{"formula": "monoclinic ScZr5N6", "sg": "C2/m, no. 12", "xc": "r²SCAN, for its lowest face", "surface energy [J/m²]": 1.58, "work function [eV]": 2.03}
{"formula": "rhombohedral Y2MoRu3", "sg": "R-3m, no. 166", "xc": "r²SCAN+rVV10, for its lowest face", "surface energy [J/m²]": 2.13, "work function [eV]": 2.87}
{"formula": "trigonal HfTa2C3", "sg": "P-3m1, no. 164", "xc": "r²SCAN, for its lowest face", "surface energy [J/m²]": 1.79, "work function [eV]": 3.38}
{"formula": "NiAs2O6", "sg": "P-31m", "xc": "r²SCAN, for its lowest face", "surface energy [J/m²]": 0.90, "ionisation energy of the face [eV]": 6.57}
{"formula": "tetragonal dinickel boride (Ni2B)", "sg": "I4/mcm, no. 140", "xc": "r²SCAN, for its lowest face", "surface energy [J/m²]": 2.41, "work function [eV]": 5.23}
{"formula": "rhombohedral Zr3GeTe3", "sg": "R3m, no. 160", "xc": "r²SCAN+rVV10, for its lowest face", "surface energy [J/m²]": 0.21, "work function [eV]": 4.96}
{"formula": "monoclinic Mn2NbS6", "sg": "C2/m, no. 12", "xc": "r²SCAN+rVV10, for its lowest face", "surface energy [J/m²]": 0.17, "work function [eV]": 5.50}
{"formula": "orthorhombic Sc4TiN5", "sg": "Immm, no. 71", "xc": "r²SCAN, for its lowest face", "surface energy [J/m²]": 1.35, "work function [eV]": 2.56}
{"formula": "trigonal Ni3O(OH)4", "sg": "P-3m1, no. 164", "xc": "r²SCAN+U, for its lowest face", "surface energy [J/m²]": 0.16}
{"formula": "Th5Ge3", "sg": "P63/mcm", "xc": "r²SCAN, for its lowest face", "surface energy [J/m²]": 1.19, "work function [eV]": 3.16}
{"formula": "rhombohedral Ga2Hf5N3", "sg": "R-3m, no. 166", "xc": "r²SCAN, for its lowest face", "surface energy [J/m²]": 1.69, "work function [eV]": 3.43}
{"formula": "hexagonal ZrNiAl", "sg": "P-62m, no. 189", "xc": "r²SCAN+rVV10, for its lowest face", "surface energy [J/m²]": 2.21, "work function [eV]": 4.28}
{"formula": "δ′-niobium nitride", "sg": "P63/mmc, no. 194", "xc": "r²SCAN, for its lowest face", "surface energy [J/m²]": 2.40, "work function [eV]": 3.72, "lab value": "NbN (phase not stated): work function = 3.92 eV"}
{"formula": "MnInAlSe4", "sg": "I-4", "xc": "r²SCAN, for its lowest face", "surface energy [J/m²]": 0.48}
{"formula": "tetragonal Ta5W4", "sg": "I4/mmm, no. 139", "xc": "r²SCAN, for its lowest face", "surface energy [J/m²]": 2.92, "work function [eV]": 4.87}
{"formula": "PbCrO(BO3)", "sg": "Pnma", "xc": "r²SCAN+rVV10, for its lowest face", "surface energy [J/m²]": 1.01, "ionisation energy of the face [eV]": 4.14}
{"formula": "Ti3MoGa2", "sg": "Cmmm", "xc": "r²SCAN, for its lowest face", "surface energy [J/m²]": 1.72, "work function [eV]": 4.34}
{"formula": "Ca3PdGe3", "sg": "C2/m", "xc": "r²SCAN+rVV10, for its lowest face", "surface energy [J/m²]": 0.76, "work function [eV]": 2.63}
{"formula": "rhombohedral Zr3C2", "sg": "R-3m, no. 166", "xc": "r²SCAN, for its lowest face", "surface energy [J/m²]": 1.35, "work function [eV]": 3.58}
{"formula": "Ti2GaC MAX phase", "sg": "P63/mmc, no. 194", "xc": "r²SCAN, for its lowest face", "surface energy [J/m²]": 2.01, "work function [eV]": 3.96}
{"formula": "orthorhombic La3Zn3Ga2", "sg": "Cmcm, no. 63", "xc": "r²SCAN+rVV10, for its lowest face", "surface energy [J/m²]": 0.90, "work function [eV]": 2.75}
{"formula": "monoclinic Ti6N5", "sg": "C2/m, no. 12", "xc": "r²SCAN, for its lowest face", "surface energy [J/m²]": 1.64, "work function [eV]": 2.88}
{"formula": "trigonal Zr2O", "sg": "P-31m, no. 162", "xc": "r²SCAN, for its lowest face", "surface energy [J/m²]": 1.68, "work function [eV]": 3.87}
{"formula": "rhombohedral Mn3FeSi4", "sg": "R3, no. 146", "xc": "r²SCAN, for its lowest face", "surface energy [J/m²]": 1.78, "work function [eV]": 4.90}
{"formula": "rhombohedral LaZrN2", "sg": "R-3m, no. 166", "xc": "r²SCAN+rVV10, for its lowest face", "surface energy [J/m²]": 1.30, "work function [eV]": 1.76}
{"formula": "orthorhombic Ba3HgIn", "sg": "Cmcm, no. 63", "xc": "r²SCAN+rVV10, for its lowest face", "surface energy [J/m²]": 0.30, "work function [eV]": 2.52}
{"formula": "tetragonal ErAgSb2", "sg": "P4/nmm, no. 129", "xc": "r²SCAN+rVV10, for its lowest face", "surface energy [J/m²]": 0.90, "work function [eV]": 4.61}
{"formula": "monoclinic RbTa(PO4)2", "sg": "C2/m, no. 12", "xc": "r²SCAN+rVV10, for its lowest face", "surface energy [J/m²]": 0.33, "ionisation energy of the face [eV]": 6.02}
{"formula": "tetragonal indium monosulfide (InS)", "sg": "I4/mmm, no. 139", "xc": "r²SCAN+rVV10, for its lowest face", "surface energy [J/m²]": 0.45, "ionisation energy of the face [eV]": 4.87}
{"formula": "monoclinic Pr4BBr5", "sg": "C2/m, no. 12", "xc": "r²SCAN+rVV10, for its lowest face", "surface energy [J/m²]": 0.23, "work function [eV]": 3.10}
{"formula": "monoclinic Y2Fe2B2C", "sg": "C2/m, no. 12", "xc": "r²SCAN, for its lowest face", "surface energy [J/m²]": 1.42, "work function [eV]": 2.23}
{"formula": "LaOs2Si2", "sg": "I4/mmm", "xc": "r²SCAN, for its lowest face", "surface energy [J/m²]": 1.41, "work function [eV]": 2.04}